Relaxed structures from a DFT study of an ordered monolayer of the carboxylic acid C8H8O2 (R-COOH → RCOO* + H*, R = benzyl, H* on a surface anion) on bare wurtzite ZnO(10-10)

They can include metastable forms, forms that only their symmetry keeps from distorting, and reference structures, such as a clean host or a free molecule. Many lattices were held, and may come from another functional. Learned potentials proposed many of the starting structures, and made any amorphous part.

A slab (16 C, 16 H, 28 O and 24 Zn atoms), relaxed in rev-vdW-DF2 with the first 24 atoms held:
84
Lattice="-6.4513 5.1962 0 -3.2257 -5.1962 0 0 0 36" pbc="T T F"
O -4.84 -3.225 1
O -8.066 1.972 1
O -4.84 1.972 1
Zn -8.07 0.163 1.344
Zn -4.844 0.163 1.344
Zn -1.618 0.163 1.344
Zn -3.227 -2.618 1.815
Zn -6.453 2.578 1.815
Zn -3.227 2.578 1.815
O -6.457 -0.655 1.964
O -3.231 -0.655 1.964
O -6.457 4.541 1.964
O -3.223 -3.256 3.765
O -6.449 1.941 3.765
O -3.223 1.941 3.765
Zn -6.452 -0.017 3.878
Zn -3.227 -0.017 3.878
Zn -6.452 5.179 3.878
Zn -4.836 -2.64 4.675
Zn -8.061 2.556 4.675
Zn -4.836 2.556 4.675
O -8.065 -0.666 4.758
O -4.839 -0.666 4.758
O -1.613 -0.666 4.758
O -4.827 -3.246 6.591
Zn -8.061 -0.035 6.646
Zn -1.615 -0.031 6.643
O -8.065 1.946 6.612
O -4.858 1.951 6.593
Zn -4.836 -0.033 6.654
Zn -3.23 2.577 7.538
Zn -3.226 -2.648 7.6
O -3.214 -0.669 7.588
O -6.456 -0.627 7.624
Zn -6.456 2.511 7.626
O -6.453 4.509 7.589
Zn -9.649 -0.016 9.415
O -3.245 1.92 9.383
O -3.225 -3.254 9.513
Zn -6.364 -0.055 9.547
Zn -3.306 -0.051 9.473
O -6.459 1.951 9.569
Zn -4.897 -2.601 10.439
O -8.065 -0.714 10.408
O -1.585 -0.675 10.398
O -4.811 -0.698 10.461
Zn -4.782 2.469 10.495
Zn -8.075 2.489 10.562
H -1.599 -0.22 11.277
H -8.224 -0.318 11.351
O -2.113 1.492 12.051
O -4.338 1.88 12.336
O -1.952 -2.778 12.474
O -8.78 0.197 12.664
C -3.233 1.356 12.679
H -5.418 -0.654 12.931
C -8.818 1.369 13.116
H -2.551 -0.4 13.61
C -3.123 0.497 13.921
C -5.429 -0.554 14.023
H -3.948 -3.031 14.208
H -6.546 4.089 14.183
H -7.333 -1.539 14.263
C -2.981 -3.509 14.466
H -2.445 1.037 14.603
C -4.357 0.082 14.667
C -6.496 -1.055 14.77
H -2.395 -2.688 14.909
C -6.595 4.436 15.216
C -3.198 -4.592 15.502
H -6.869 2.447 16.011
C -4.381 0.22 16.06
C -6.507 -0.926 16.163
C -6.792 3.513 16.247
H -3.542 0.712 16.564
H -7.349 -1.316 16.74
C -3.273 -4.181 16.843
C -5.45 -0.282 16.807
H -3.154 -3.119 17.082
C -6.862 3.935 17.576
H -5.455 -0.169 17.894
C -0.274 0.097 17.87
H -7.018 3.207 18.377
H -3.557 -4.75 18.904

A slab (16 C, 16 H, 28 O and 24 Zn atoms), relaxed in rev-vdW-DF2 with the first 24 atoms held:
84
Lattice="9.677 0 0 0 5.1962 0 0 0 36" pbc="T T F"
O 1.611 1.972 1
O 4.837 1.972 1
O 8.062 1.972 1
Zn 1.607 0.163 1.344
Zn 4.833 0.163 1.344
Zn 8.059 0.163 1.344
Zn 3.224 2.578 1.815
Zn 6.45 2.578 1.815
Zn 9.676 2.578 1.815
O 3.22 4.541 1.964
O 6.446 4.541 1.964
O 9.671 4.541 1.964
O 0.003 1.941 3.765
O 3.228 1.941 3.765
O 6.454 1.941 3.765
Zn -0.001 5.179 3.878
Zn 3.225 5.179 3.878
Zn 6.45 5.179 3.878
Zn 1.616 2.556 4.675
Zn 4.841 2.556 4.675
Zn 8.067 2.556 4.675
O 1.612 4.53 4.758
O 4.838 4.53 4.758
O 8.064 4.53 4.758
O 1.627 1.942 6.583
O 4.83 1.954 6.611
O 8.061 1.954 6.599
Zn 1.621 5.161 6.639
Zn 4.837 5.166 6.648
Zn 8.056 5.164 6.647
Zn 0.017 2.546 7.576
Zn 3.209 2.521 7.61
Zn 6.453 2.561 7.59
O 0.011 4.536 7.565
O 3.227 4.518 7.621
O 6.437 4.552 7.611
O 0.067 1.939 9.445
Zn 9.601 5.166 9.441
O 3.183 1.917 9.519
O 6.457 1.969 9.5
Zn 3.194 5.149 9.463
Zn 6.572 5.187 9.498
Zn 8.128 2.626 10.416
O 1.594 4.43 10.433
O 4.851 4.508 10.44
O 8.092 4.538 10.426
Zn 4.834 2.486 10.472
Zn 1.598 2.418 10.688
H 1.463 4.901 11.303
H 4.86 4.959 11.321
O 0.783 1.11 12.114
O 4.776 1.483 12.209
O 8.359 1.929 12.273
O 2.947 2.759 12.425
C 9.253 1.075 12.565
C 3.745 1.886 12.881
H 9.067 4.197 12.985
H 4.713 4.235 13.311
C 8.884 5.147 13.514
H 7.803 0.02 13.701
H 2.556 0.683 14.113
C 3.471 1.293 14.249
C 5.082 4.529 14.294
H 6.462 2.875 14.414
H 1.167 3.434 14.377
C 9.654 5.185 14.812
C 4.552 0.476 14.907
H 3.164 2.128 14.898
C 6.059 3.757 14.923
C 0.949 4.22 15.108
H 8.632 1.752 15.525
C 9.394 0.999 15.749
C 5.018 0.819 16.183
C 6.52 4.116 16.193
C 1.646 4.266 16.318
H 2.404 3.511 16.541
H 4.616 1.708 16.679
H 7.292 3.522 16.689
C 5.995 0.051 16.82
C 0.414 1.047 16.955
C 1.382 0.081 17.244
H 0.205 1.846 17.671
H 6.354 0.344 17.81
H 1.934 0.119 18.186

A slab (16 C, 16 H, 28 O and 24 Zn atoms), relaxed in rev-vdW-DF2 with the first 24 atoms held:
84
Lattice="9.677 0 0 0 5.1962 0 0 0 36" pbc="T T F"
O 1.611 1.972 1
O 4.837 1.972 1
O 8.062 1.972 1
Zn 1.607 0.163 1.344
Zn 4.833 0.163 1.344
Zn 8.059 0.163 1.344
Zn 3.224 2.578 1.815
Zn 6.45 2.578 1.815
Zn 9.676 2.578 1.815
O 3.22 4.541 1.964
O 6.446 4.541 1.964
O 9.671 4.541 1.964
O 0.003 1.941 3.765
O 3.228 1.941 3.765
O 6.454 1.941 3.765
Zn -0.001 5.179 3.878
Zn 3.225 5.179 3.878
Zn 6.45 5.179 3.878
Zn 1.616 2.556 4.675
Zn 4.841 2.556 4.675
Zn 8.067 2.556 4.675
O 1.612 4.53 4.758
O 4.838 4.53 4.758
O 8.064 4.53 4.758
O 1.595 1.947 6.595
O 4.864 1.942 6.58
O 8.065 1.951 6.612
Zn 4.857 5.162 6.64
Zn 1.598 5.158 6.652
Zn 8.082 5.164 6.651
Zn 3.236 2.542 7.544
O 3.241 4.529 7.549
Zn 6.447 2.526 7.605
Zn 0 2.551 7.614
O 6.465 4.521 7.617
O 9.668 4.544 7.637
O 3.278 1.922 9.404
Zn 3.154 5.15 9.424
O 6.424 1.927 9.517
O 9.672 1.948 9.521
Zn 0.128 5.167 9.539
Zn 6.471 5.159 9.455
Zn 1.678 2.584 10.413
O 4.846 4.444 10.399
O 1.668 4.494 10.427
Zn 8.062 2.487 10.529
O 8.09 4.501 10.465
Zn 4.822 2.449 10.596
H 4.759 4.915 11.271
H 8.054 4.943 11.355
O 4.124 1.214 12.048
O 7.926 1.426 12.205
O 1.938 1.783 12.24
C 2.934 1.065 12.535
O 6.29 2.923 12.518
H 2.809 4.207 12.837
C 6.949 1.927 12.914
H 0.682 3.393 13.339
C 2.803 5.097 13.494
H 5.989 0.342 13.891
H 3.736 5.058 14.083
C 6.648 1.178 14.202
H 4.318 2.67 14.203
C 0.627 4.05 14.21
C 1.607 5.03 14.405
H 7.58 0.7 14.539
H 8.557 3.068 15.01
C 4.808 2.658 15.178
C 9.298 3.856 15.157
C 6.014 1.96 15.328
C 1.534 0.65 15.543
H 2.294 1.419 15.709
H 3.295 3.874 16.129
C 4.242 3.344 16.256
C 9.254 4.643 16.308
C 0.525 0.459 16.489
C 6.633 1.967 16.586
H 7.574 1.429 16.717
H 8.477 4.466 17.056
H 0.492 1.096 17.377
C 4.873 3.347 17.502
C 6.072 2.654 17.664
H 4.427 3.889 18.34
H 6.576 2.643 18.634

A slab (8 C, 8 H, 18 O and 16 Zn atoms), relaxed in rev-vdW-DF2 with the first 16 atoms held:
50
Lattice="6.4513 0 0 0 5.1962 0 0 0 36" pbc="T T F"
O 1.611 1.972 1
O 4.837 1.972 1
Zn 1.607 0.163 1.344
Zn 4.833 0.163 1.344
Zn 3.224 2.578 1.815
Zn 6.45 2.578 1.815
O 3.22 4.541 1.964
O 6.446 4.541 1.964
O 0.003 1.941 3.765
O 3.228 1.941 3.765
Zn 3.225 5.179 3.878
Zn 6.45 5.179 3.878
Zn 1.616 2.556 4.675
Zn 4.841 2.556 4.675
O 1.612 4.53 4.758
O 4.838 4.53 4.758
O 1.588 1.941 6.597
O 4.87 1.948 6.587
Zn 4.858 5.164 6.649
Zn 1.601 5.15 6.656
Zn 3.232 2.547 7.513
Zn 6.45 2.543 7.626
O 3.241 4.532 7.576
O 6.443 4.536 7.645
O 3.249 1.915 9.378
Zn 0.106 5.149 9.54
Zn 3.146 5.144 9.457
O 6.436 1.939 9.554
Zn 1.669 2.58 10.417
O 1.648 4.494 10.44
Zn 4.784 2.465 10.467
O 4.84 4.494 10.48
H 4.813 4.894 11.378
O 2.096 1.914 12.244
O 4.365 1.694 12.258
C 3.191 1.618 12.798
H 1.833 4.396 12.869
H 6.35 3.045 13.62
C 1.382 4.601 13.844
C 0.267 3.863 14.248
C 3.149 1.169 14.25
H 4.059 0.579 14.454
C 1.897 0.426 14.655
H 3.244 2.096 14.849
C 6.092 4.152 15.464
H 5.226 3.568 15.788
C 1.256 0.715 15.865
C 0.133 5.183 16.268
H 1.631 1.527 16.494
H 6.093 0.227 17.214

A slab (8 C, 8 H, 18 O and 16 Zn atoms), relaxed in rev-vdW-DF2 with the first 16 atoms held:
50
Lattice="-3.2257 5.1962 0 -3.2257 -5.1962 0 0 0 36" pbc="T T F"
O -4.84 1.972 1
O -1.615 1.972 1
Zn -4.844 0.163 1.344
Zn -1.618 0.163 1.344
Zn -3.227 -2.618 1.815
Zn -3.227 2.578 1.815
O -3.231 -0.655 1.964
O -3.231 4.541 1.964
O -3.223 -3.255 3.765
O -3.223 1.941 3.765
Zn -3.227 -0.017 3.878
Zn -3.227 5.179 3.878
Zn -4.836 2.556 4.675
Zn -1.61 2.556 4.675
O -4.839 -0.666 4.758
O -1.613 -0.666 4.758
O -4.851 1.938 6.591
O -1.6 1.95 6.592
Zn -4.832 -0.046 6.654
Zn -1.619 -0.032 6.653
Zn -3.228 2.568 7.529
Zn -3.224 -2.674 7.611
O -3.217 -0.686 7.603
O -3.234 4.559 7.62
O -3.225 1.916 9.386
O -3.22 -3.257 9.549
Zn -6.353 -0.051 9.522
Zn -3.317 -0.059 9.484
O -1.617 -0.681 10.432
Zn -4.788 2.466 10.443
Zn -1.665 2.586 10.441
O -4.825 -0.695 10.485
H -1.645 -0.297 11.338
O -2.105 1.656 12.198
O -4.317 2.182 12.328
C -3.202 1.837 12.842
H -3.707 -0.713 12.959
H -3.526 -3.015 13.833
C -3.383 -0.872 13.995
C -3.189 1.651 14.343
C -3.311 -2.175 14.497
H -4.118 2.086 14.738
H -2.353 2.241 14.749
C -3.067 0.219 14.813
C -2.958 -2.401 15.829
C -2.683 -0.019 16.142
H -2.917 -3.422 16.219
C -2.641 -1.317 16.652
H -2.426 0.829 16.784
H -2.351 -1.483 17.692

A slab (8 C, 8 H, 18 O and 16 Zn atoms), relaxed in rev-vdW-DF2 with the first 16 atoms held:
50
Lattice="6.4513 0 0 0 5.1962 0 0 0 36" pbc="T T F"
O 1.611 1.972 1
O 4.837 1.972 1
Zn 1.607 0.163 1.344
Zn 4.833 0.163 1.344
Zn 3.224 2.578 1.815
Zn 6.45 2.578 1.815
O 3.22 4.541 1.964
O 6.446 4.541 1.964
O 0.003 1.941 3.765
O 3.228 1.941 3.765
Zn 3.225 5.179 3.878
Zn 6.45 5.179 3.878
Zn 1.616 2.556 4.675
Zn 4.841 2.556 4.675
O 1.612 4.53 4.758
O 4.838 4.53 4.758
O 1.591 1.947 6.593
O 4.876 1.94 6.593
Zn 1.598 5.163 6.651
Zn 4.859 5.152 6.652
Zn 3.235 2.545 7.514
Zn 0.006 2.54 7.632
O 0.011 4.533 7.642
O 3.22 4.53 7.569
O 3.254 1.913 9.378
Zn 3.331 5.137 9.449
Zn 6.349 5.141 9.538
O 0.015 1.933 9.562
Zn 1.691 2.443 10.428
O 1.623 4.458 10.432
Zn 4.8 2.598 10.466
O 4.815 4.514 10.47
H 1.661 4.885 11.321
O 2.148 1.462 12.129
O 4.352 1.99 12.323
C 3.283 1.455 12.739
H 2.276 3.764 13.033
H 0.157 2.607 13.661
C 1.673 4.136 13.865
H 4.226 0.079 14.035
C 3.369 0.773 14.101
C 0.494 3.482 14.221
C 2.121 0.071 14.559
H 3.672 1.557 14.817
C 6.205 3.951 15.31
H 5.283 3.441 15.605
C 1.374 0.525 15.65
C 0.199 5.063 16.027
H 1.704 1.41 16.202
H 6.076 0.233 16.882

A slab (8 C, 8 H, 18 O and 16 Zn atoms), relaxed in rev-vdW-DF2 with the first 16 atoms held:
50
Lattice="-3.2257 5.1962 0 -3.2257 -5.1962 0 0 0 36" pbc="T T F"
O -4.84 1.972 1
O -1.615 1.972 1
Zn -4.844 0.163 1.344
Zn -1.618 0.163 1.344
Zn -3.227 -2.618 1.815
Zn -3.227 2.578 1.815
O -3.231 -0.655 1.964
O -3.231 4.541 1.964
O -3.223 -3.255 3.765
O -3.223 1.941 3.765
Zn -3.227 -0.017 3.878
Zn -3.227 5.179 3.878
Zn -4.836 2.556 4.675
Zn -1.61 2.556 4.675
O -4.839 -0.666 4.758
O -1.613 -0.666 4.758
O -1.595 1.94 6.591
O -4.846 1.954 6.597
Zn -4.835 -0.028 6.651
Zn -1.621 -0.044 6.651
Zn -3.216 2.57 7.534
Zn -3.225 -2.673 7.615
O -3.236 -0.685 7.598
O -3.221 4.562 7.618
O -3.205 1.922 9.391
Zn -3.138 -0.057 9.474
Zn -0.104 -0.043 9.516
O -3.228 -3.251 9.555
O -4.842 -0.686 10.424
Zn -4.775 2.597 10.437
O -1.631 -0.69 10.485
Zn -1.654 2.481 10.469
H -4.816 -0.231 11.301
O -4.331 1.506 12.086
O -2.135 2.047 12.348
C -3.212 1.48 12.718
H -1.242 -0.89 13.112
H -3.777 -0.229 13.814
C -3.24 0.711 14.028
C -1.019 -0.476 14.103
H -2.378 3.659 14.303
C -1.925 0.417 14.693
H -3.911 1.275 14.7
C -3.07 4.367 14.766
C -1.617 0.97 15.941
C -6.002 -0.282 16.02
H -2.318 1.67 16.406
H -5.08 -0.563 16.536
C -0.433 0.627 16.601
H -3.434 -4.132 17.577

A slab (16 C, 16 H, 44 O and 40 Zn atoms), relaxed in rev-vdW-DF2 with the first 40 atoms held:
116
Lattice="3.2257 10.3924 0 -6.4513 5.1962 0 0 0 36" pbc="T T F"
O -1.615 1.972 1
O -4.84 7.168 1
O -1.615 7.168 1
O 1.611 7.168 1
O -1.615 12.364 1
Zn -4.844 5.359 1.344
Zn -1.618 5.359 1.344
Zn 1.607 5.359 1.344
Zn -1.618 10.555 1.344
Zn 1.607 10.555 1.344
Zn -0.001 2.578 1.815
Zn -3.227 7.774 1.815
Zn -0.001 7.774 1.815
Zn -3.227 12.97 1.815
Zn -0.001 12.97 1.815
O -3.231 4.541 1.964
O -0.005 4.541 1.964
O -3.231 9.737 1.964
O -0.005 9.737 1.964
O -3.231 14.933 1.964
O 0.003 1.941 3.765
O -3.223 7.137 3.765
O 0.003 7.137 3.765
O -3.223 12.333 3.765
O 0.003 12.333 3.765
Zn -3.227 5.179 3.878
Zn -0.001 5.179 3.878
Zn -3.227 10.376 3.878
Zn -0.001 10.376 3.878
Zn -3.227 15.572 3.878
Zn -1.61 2.556 4.675
Zn -4.836 7.752 4.675
Zn -1.61 7.752 4.675
Zn 1.616 7.752 4.675
Zn -1.61 12.948 4.675
O -4.839 4.53 4.758
O -1.613 4.53 4.758
O -4.839 9.726 4.758
O -1.613 9.726 4.758
O 1.612 9.726 4.758
O -1.608 1.952 6.622
Zn -4.838 5.158 6.648
Zn 1.585 5.181 6.642
O -4.863 7.136 6.585
O -1.581 7.128 6.59
O 1.584 7.158 6.589
O -1.603 12.337 6.592
Zn -1.603 5.142 6.656
Zn -1.593 10.352 6.659
Zn 1.593 10.356 6.659
Zn -3.222 7.75 7.492
O -3.247 9.729 7.549
Zn -3.235 12.961 7.517
Zn 0.007 2.543 7.61
O -3.234 4.501 7.579
O 0.01 4.531 7.636
Zn -0.001 7.77 7.619
Zn -0.005 12.902 7.615
O -3.224 14.949 7.609
O 0.001 9.757 7.654
Zn -3.138 5.148 9.442
O -3.221 7.12 9.361
Zn -3.156 10.347 9.415
O -3.271 12.319 9.38
Zn -0.092 5.175 9.522
O 0.003 7.141 9.529
Zn 3.094 10.338 9.495
O 0.018 1.934 9.553
Zn 0.002 10.298 9.643
O -0.019 12.327 9.558
Zn -1.619 2.642 10.418
O -4.842 4.489 10.39
O -1.635 4.535 10.446
Zn -4.76 7.651 10.434
Zn -1.651 7.835 10.377
Zn 1.633 7.812 10.446
O -4.838 9.66 10.437
O -1.667 9.752 10.444
Zn -1.695 12.841 10.412
O 1.619 9.722 10.536
H -4.798 4.883 11.291
H -4.797 10.134 11.301
O 1.988 6.698 12.14
O -4.256 6.674 12.152
O -2.026 7.133 12.231
O -2.278 12.49 12.301
H -0.334 1.222 12.635
C -3.078 6.604 12.678
H 0.394 11.674 12.676
C -3.33 11.935 12.742
H -1.708 9.513 12.811
C -2.259 2.186 12.897
C -0.854 2.154 12.877
C -0.132 3.298 13.256
H 0.959 3.258 13.276
H -4.009 3.354 13.35
C -2.918 3.356 13.301
H 0.486 8.601 13.487
C -2.201 4.503 13.64
C -0.799 4.466 13.612
C -1.255 9.843 13.749
H -0.232 5.368 13.862
C -2.939 5.783 13.959
C -0.005 9.346 14.12
H -4.013 10.483 14.15
C -3.269 11.297 14.127
H -3.937 5.569 14.367
C -1.904 10.803 14.537
H -2.37 6.391 14.68
H -3.639 12.061 14.837
C 0.618 9.817 15.28
H 1.602 9.439 15.569
C -1.272 11.271 15.694
C -0.015 10.784 16.063
H -1.765 12.026 16.314
H 0.47 11.163 16.964

A slab (16 C, 16 H, 44 O and 40 Zn atoms), relaxed in rev-vdW-DF2 with the first 40 atoms held:
116
Lattice="-12.9026 5.1962 0 -3.2257 -5.1962 0 0 0 36" pbc="T T F"
O -8.066 -3.225 1
O -4.84 -3.225 1
O -14.517 1.971 1
O -11.291 1.972 1
O -8.066 1.972 1
Zn -14.521 0.163 1.344
Zn -11.295 0.163 1.344
Zn -8.07 0.163 1.344
Zn -4.844 0.163 1.344
Zn -1.618 0.163 1.344
Zn -6.453 -2.618 1.815
Zn -3.227 -2.618 1.815
Zn -12.904 2.578 1.815
Zn -9.678 2.578 1.815
Zn -6.453 2.578 1.815
O -12.908 -0.656 1.964
O -9.682 -0.656 1.964
O -6.457 -0.656 1.964
O -3.231 -0.656 1.964
O -12.908 4.541 1.964
O -6.449 -3.256 3.765
O -3.223 -3.256 3.765
O -12.9 1.941 3.765
O -9.674 1.941 3.765
O -6.449 1.941 3.765
Zn -12.903 -0.017 3.878
Zn -9.678 -0.017 3.878
Zn -6.452 -0.017 3.878
Zn -3.227 -0.017 3.878
Zn -12.903 5.179 3.878
Zn -8.061 -2.64 4.675
Zn -4.836 -2.64 4.675
Zn -14.513 2.556 4.675
Zn -11.287 2.556 4.675
Zn -8.061 2.556 4.675
O -11.29 -0.666 4.758
O -8.065 -0.666 4.758
O -4.839 -0.666 4.758
O -1.613 -0.666 4.758
O -11.29 4.53 4.758
O -4.856 -3.244 6.588
Zn -8.059 -0.02 6.649
Zn -4.85 -0.039 6.646
Zn -1.617 -0.027 6.645
O -14.506 1.929 6.588
O -4.822 1.941 6.591
O -11.265 1.959 6.615
O -8.068 1.96 6.595
Zn -14.497 -0.062 6.666
Zn -11.293 -0.029 6.656
Zn -3.227 -2.619 7.509
Zn -6.44 2.579 7.53
Zn -6.451 -2.677 7.617
O -6.46 -0.688 7.592
O -12.885 -0.633 7.649
O -9.664 -0.632 7.612
O -3.227 -0.632 7.616
Zn -12.901 2.511 7.586
Zn -9.656 2.577 7.613
O -12.919 4.502 7.565
O -3.265 -3.26 9.37
O -6.422 1.916 9.386
Zn -12.838 5.158 9.419
Zn -6.353 -0.061 9.461
Zn -3.35 -0.061 9.521
Zn -9.787 -0.012 9.494
O -12.881 1.965 9.531
O -9.644 1.959 9.544
O -6.455 -3.268 9.554
Zn -12.845 -0.06 9.625
Zn -8.101 -2.695 10.442
O -8.062 -0.682 10.4
O -1.622 -0.714 10.385
O -14.529 -0.566 10.427
Zn -14.57 2.443 10.375
Zn -7.972 2.613 10.434
Zn -11.263 2.737 10.357
Zn -4.799 -2.615 10.47
O -11.251 -0.677 10.527
O -4.871 -0.703 10.507
H -1.593 -0.296 11.277
H -8.021 -0.227 11.275
O -4.376 -3.752 12.145
O -7.499 1.45 12.081
O -2.175 -3.202 12.254
O -5.313 2.022 12.33
H -12.529 1.357 12.463
H -10.033 1.277 12.584
C -3.215 -3.787 12.687
C -6.354 1.377 12.662
C -11.968 2.237 12.791
C -10.565 2.19 12.861
H -13.74 3.408 13.164
C -12.65 3.391 13.2
H -6.536 -0.584 13.431
C -9.866 3.3 13.358
H -8.777 3.266 13.429
C -13.781 -0.75 13.748
C -11.953 4.512 13.651
C -6.296 0.414 13.842
C -3.039 -4.612 13.963
H -13.229 0.111 14.133
H -4.674 -1.732 14.214
H -4.03 -4.84 14.379
H -7.144 0.674 14.502
C -5.009 0.361 14.619
C -4.303 -0.843 14.735
H -15.376 1.2 14.68
H -8.283 -2.751 15.191
C -4.522 1.495 15.283
C -3.151 -0.918 15.521
H -2.615 -1.866 15.616
C -6.594 -3.771 16.063
C -2.684 0.214 16.193
H -6.229 -2.878 16.576
H -1.791 0.152 16.819

A slab (16 C, 16 H, 44 O and 40 Zn atoms), relaxed in rev-vdW-DF2 with the first 40 atoms held:
116
Lattice="3.2257 10.3924 0 -6.4513 5.1962 0 0 0 36" pbc="T T F"
O -1.615 1.972 1
O -4.84 7.168 1
O -1.615 7.168 1
O 1.611 7.168 1
O -1.615 12.364 1
Zn -4.844 5.359 1.344
Zn -1.618 5.359 1.344
Zn 1.607 5.359 1.344
Zn -1.618 10.555 1.344
Zn 1.607 10.555 1.344
Zn -0.001 2.578 1.815
Zn -3.227 7.774 1.815
Zn -0.001 7.774 1.815
Zn -3.227 12.97 1.815
Zn -0.001 12.97 1.815
O -3.231 4.541 1.964
O -0.005 4.541 1.964
O -3.231 9.737 1.964
O -0.005 9.737 1.964
O -3.231 14.933 1.964
O 0.003 1.941 3.765
O -3.223 7.137 3.765
O 0.003 7.137 3.765
O -3.223 12.333 3.765
O 0.003 12.333 3.765
Zn -3.227 5.179 3.878
Zn -0.001 5.179 3.878
Zn -3.227 10.376 3.878
Zn -0.001 10.376 3.878
Zn -3.227 15.572 3.878
Zn -1.61 2.556 4.675
Zn -4.836 7.752 4.675
Zn -1.61 7.752 4.675
Zn 1.616 7.752 4.675
Zn -1.61 12.948 4.675
O -4.839 4.53 4.758
O -1.613 4.53 4.758
O -4.839 9.726 4.758
O -1.613 9.726 4.758
O 1.612 9.726 4.758
O -1.613 1.951 6.619
Zn -1.604 5.155 6.643
Zn 1.606 5.186 6.633
O -4.854 7.127 6.585
O -1.578 7.137 6.593
O 1.594 7.162 6.593
O -1.612 12.35 6.595
Zn -4.837 5.14 6.656
Zn -1.604 10.366 6.654
Zn 1.605 10.354 6.672
Zn -3.223 7.755 7.498
Zn -3.234 12.993 7.542
Zn 0.007 2.5 7.61
O -3.204 4.499 7.577
O 0.01 4.501 7.596
Zn 0.007 7.797 7.601
O -3.245 9.734 7.566
O -0.01 9.775 7.647
Zn -0.008 12.898 7.618
O -3.224 14.978 7.636
Zn -3.334 5.129 9.435
Zn 0.032 5.198 9.404
O -3.222 7.104 9.359
Zn -3.117 10.383 9.432
O -3.258 12.334 9.394
O 0.027 7.137 9.51
O 0.024 1.978 9.577
Zn -0.02 10.322 9.634
O -0.037 12.354 9.566
Zn -3.232 15.513 9.609
Zn -1.642 7.812 10.338
O -1.586 4.506 10.392
Zn 1.651 7.859 10.449
O -4.839 9.688 10.418
Zn -1.715 13.044 10.426
Zn -1.631 2.489 10.461
O -4.817 4.568 10.481
Zn -4.741 7.66 10.453
O -1.661 9.705 10.451
O 1.606 9.767 10.508
H -1.607 4.977 11.26
H -4.806 10.185 11.272
O -1.949 6.72 12.036
O 1.958 6.681 12.111
O -4.143 7.22 12.332
O -2.269 12.32 12.261
H 0.246 11.694 12.576
H -0.474 1.186 12.661
C -3.058 6.646 12.664
H -1.575 9.274 12.742
C -3.335 11.785 12.672
C -2.395 2.189 12.839
C -0.989 2.123 12.898
H -4.142 3.409 13.177
C -3.054 3.369 13.224
C -0.269 3.237 13.368
H 0.816 3.169 13.447
H 0.673 8.544 13.497
C -0.933 4.403 13.733
C -2.334 4.484 13.655
C -1.169 9.648 13.686
H -3.917 10.07 13.792
C -3.055 5.782 13.926
C -3.292 10.964 13.963
H -0.362 5.274 14.068
C 0.105 9.259 14.099
H -4.093 5.611 14.241
C -1.914 10.572 14.431
H -2.538 6.363 14.711
H -3.819 11.559 14.731
C 0.656 9.802 15.264
H 1.658 9.507 15.588
C -1.352 11.114 15.592
C -0.072 10.734 16.006
H -1.92 11.841 16.18
H 0.355 11.167 16.913
